According to r2SCAN, Pt2NpGe2 [P2_1/c, #14] has a mass density of 13.55 g/cm^3, a decomposition energy ΔEd (compound minus competing phases) of -77 meV/atom, an atomisation energy per atom of 5.56 eV per atom and a N(EF) of 0.38 per eV per atom. According to rev-vdW-DF2, ThOCl2 [P63/mmc] has a mass density of 5.83 g/cm^3. At the r2SCAN level, GdIr4Si [Cmmm] shows a mass density of 15.82 g/cm^3, a decomposition energy ΔEd (compound minus competing phases) of 75 meV/atom, an atomisation energy per atom of 6.84 eV per atom and a N(EF) of 0.48 per eV per atom. According to PBE, AlIn2LiS5 [P2_1, #4] has a mass density of 3.21 g/cm^3, a decomposition energy ΔEd (compound minus competing phases) of 13 meV/atom and an atomisation energy per atom of 3.65 eV per atom. At the PBE level, YTm3O6 [R-3, #148] shows a mass density of 7.87 g/cm^3 and a decomposition energy ΔEd (compound minus competing phases) of 41 meV/atom. At the r2SCAN level, NaSnF3 (sodium tin trifluoride) [R3m, #160] shows a mass density of 3.75 g/cm^3, a decomposition energy ΔEd (compound minus competing phases) of 27 meV/atom and an atomisation energy per atom of 4.03 eV per atom. At the PBE level, ordered Cs0.75K0.25Ag [Pm-3m, #221] shows a mass density of 3.30 g/cm^3, a decomposition energy ΔEd (compound minus competing phases) of 127 meV/atom and an atomisation energy per atom of 1.52 eV per atom. According to r2SCAN, GaNaH2 [Pnma, #62] has a mass density of 2.74 g/cm^3, a decomposition energy ΔEd (compound minus competing phases) of -21 meV/atom and an atomisation energy per atom of 2.36 eV per atom. At the PBE level, t-lithium iron dioxide [Pna2_1, #33] shows a mass density of 3.52 g/cm^3, a decomposition energy ΔEd (compound minus competing phases) of -97 meV/atom and an atomisation energy per atom of 4.86 eV per atom. In the lab, LiFeO2 (cubic, Fm-3m) shows a density of 4.368 g/cm³ (single crystal). According to PBE, CuAuI4 [P2/c] has a mass density of 5.32 g/cm^3, a decomposition energy ΔEd (compound minus competing phases) of 4 meV/atom, an atomisation energy per atom of 2.06 eV per atom and a N(EF) of 0.19 per eV per atom. According to r2SCAN, NaScSnF6 [C2/c] has a mass density of 3.55 g/cm^3, a decomposition energy ΔEd (compound minus competing phases) of 59 meV/atom and an atomisation energy per atom of 4.84 eV per atom. According to r2SCAN, HgBF4 [C2, #5] has a mass density of 5.24 g/cm^3 and an atomisation energy per atom of 4.20 eV per atom.